With B3LYP-D4/C-PCM, we obtain for the fourth transition state in the aqueous cleavage of the Hf-O bond of HfF3-OSi(OH)3 (a cluster model of a silicate of Hf) by H3PO4 (3 further explicit waters, etchant at 1 mol/L, a path on which the metal first binds the new group; at this point: Hf-O breaks) an interatomic distance r(Hf-O) for the bond to the departing group of 2.892 Å and a magnitude of the imaginary wavenumber of 71 cm-1.